Computed values

Ca4GaAl3 (space group Pmm2) by DFT (r2SCAN) -> Bader volume averaged over Ca sites 16.4 Å³, Bader volume averaged over Ga sites 39.7 Å³, Bader volume averaged over Al sites 37.1 Å³
Ta4CuSi (space group I422, tetragonal) by DFT (r2SCAN) -> Bader volume averaged over Ta sites 16.2 Å³, Bader volume averaged over Cu sites 14.2 Å³, Bader volume averaged over Si sites 16.5 Å³